First-principles data

## α-cristobalite SiO2(101) with 4.9 single silanols per nm², N atom (in C5H15N2Si; bonded to 2 C and Si) of the adsorbed product of the step O-H* + SiMe2(NMe2)2 → O-SiMe(NMe2)2* + CH4, coverage 0.61 per nm²
HSE06 ΔSCF on r²SCAN+rVV10 geometries results
remark: its lab check passed, but had no case like this; the product may have lower forms
BE(N 1s) relative to E$_{vac}$ of the surface prior to adsorption (single-line experimental calibration): 404.03 eV

## a-HfO$_2$ (6.7 OH/nm²), N atom (bonded to 2 C and Sn; accepting an H bond from O) of intact adsorbed Sn(NMe2)4, θ = 0.84 nm⁻²
r²SCAN ΔSCF on r²SCAN+rVV10 geometries results
remark: its lab check passed, but had no case like this; one small patch, and a learned potential made the glass; at best metastable, as a reacted form is lower; a bond of the surface opens
BE(N 1s) relative to E$_{vac}$ of the surface prior to adsorption (single-line experimental calibration): 403.18 eV

## a-Si$_3$N$_4$ with 4.3 NH$_2$ sites and 4.3 NH sites per nm² of surface, N atom (bonded to 2 C and Ti; one of 3 alike) of intact adsorbed Ti(NMe2)4, θ = 0.86 nm⁻²
PBEsol ΔSCF on r²SCAN+rVV10 geometries results
remark: its lab check passed, but had no case like this; one small patch, and a learned potential made the glass; the surface is metastable, as it has a lower form; partly dissociated, with a bond stretched by over 18%; a bond of the surface opens
BE(N 1s) relative to E$_{vac}$ of the surface prior to adsorption (single-line experimental calibration): 402.49 eV
N 1s BE shift from the substrate signal: 1.32 eV

## bare AlN(10-10), surface N atom (bonded to 3 Al, and to C of the adsorbate; level with the adsorbate-free surface's top heavy atom) beside intact adsorbed HCOOH, coverage 1.08 per nm²
r²SCAN ΔSCF on r²SCAN+rVV10 geometries results
remark: its lab check passed, but had no case like this; at best metastable, as a reacted form is lower
BE(N 1s) relative to E$_{vac}$ of the surface prior to adsorption (single-line experimental calibration): 401.61 eV
N 1s BE shift from the substrate signal: 0.50 eV
N 1s initial-state shift vs. the substrate line: 0.00 eV
core-hole screening contribution to the N 1s BE shift relative to the substrate signal: 0.50 eV

## hydroxylated monoclinic ZrO$_2$($\bar{1}$11) surface (4.5 bridging OH/nm²), N atom (in C6H6N; bonded to H and C, and to Zr of the surface) of the adsorbed product of the step OH* + aniline → NHPh* + H2O, θ = 0.75 nm⁻²
HSE06 ΔSCF on r²SCAN+rVV10 geometries results
remark: its lab check passed, but had no case like this; the product may have lower forms
BE(N 1s) relative to E$_{vac}$ of the surface prior to adsorption (single-line experimental calibration): 401.98 eV

## clean Si-Co-Si trilayer-terminated CoSi$_2$(111), N atom (in C2H6N; bonded to 2 C, and to Si of the surface) of reacted Ta(NMe2)5 (split into C8H24N4Ta (on Co and Si) and C2H6N (on Si)), θ = 0.91 nm⁻²
RPBE ΔSCF on r²SCAN+rVV10 geometries results
remark: its lab check passed, but had no case like this; other products may be lower
N 1s binding energy (referenced to the Fermi level, calibrated to one measured line): 398.03 eV

## adsorbate-free Si(100) with buckled Si-Si dimers in a p(2×2) arrangement, N atom (in C2H6N; bonded to 2 C, and to Si of the surface) of the adsorbed product of the step SiMe3(NMe2) → SiMe3* + NMe2*, θ = 0.85 nm⁻²
HSE06 ΔSCF on r²SCAN+rVV10 geometries results
remark: its lab check passed, but had no case like this; the product may have lower forms
BE(N 1s) relative to E$_{vac}$ of the surface prior to adsorption (single-line experimental calibration): 403.06 eV

## amorphous HfO2 between TiN(001) electrodes, N atom (bonded to 5 Ti at 2.05 to 2.14 Å; in the electrode's outer plane) in a stack
PBEsol ΔSCF on r²SCAN geometries results
remark: atoms' shifts narrowly missed their lab check; one small model of the interface; the stack has a lower, rebuilt form
N 1s binding energy relative to the Fermi level, calibrated to one measured line: 396.90 eV
relative N 1s binding energy (mean line inside the electrode set to zero): -0.46 eV
initial-state shift ΔE$_B$ of the N 1s level relative to its mean in the interior of the electrode: -0.41 eV
final-state term of ΔE$_B$(N 1s) relative to the mean E$_B$ in the electrode interior: -0.05 eV

## gaseous (tert-butylimido)tris(diethylamido)tantalum (Ta(NtBu)(NEt2)3), N atom (bonded to 2 C and Ta; one of 3 alike), free gas-phase molecule
PBEsol ΔSCF on r²SCAN+rVV10 geometries results
remark: its lab check passed, but lacked some of these elements
N 1s binding energy (referenced to the vacuum level, calibrated to one measured line): 402.98 eV
N 1s BE shift from N with 3 bonded H neighbors in NH$_3$ vapor: -2.54 eV

## (2×2)-O/Ru(0001) (0.25 ML, hcp hollow), N atom (bonded to H and 2 C) of intact adsorbed imidazole, θ = 0.99 nm⁻²
r²SCAN ΔSCF on r²SCAN+rVV10 geometries results
remark: its lab check passed, but had no case like this; the hole is probably overscreened in this small cell
N 1s binding energy (referenced to the Fermi level, calibrated to one measured line): 401.27 eV

## OH-terminated bixbyite In$_2$O$_3$(111) with a bridging OH density of 3.4 nm⁻², N atom (in C9H24HfN3; bonded to 2 C and Hf; accepting an H bond from O) of the adsorbed product of the step O-H* + Hf(NEtMe)4 → O-Hf(NEtMe)3* + HNEtMe, θ = 0.56 nm⁻²
HSE06 ΔSCF on r²SCAN+rVV10 geometries results
remark: its lab check passed, but had no case like this; the product may have lower forms; less sure, as electrons probably drifted into a level that the hole pulls down
BE(N 1s) relative to E$_{vac}$ of the surface prior to adsorption (single-line experimental calibration): 401.88 eV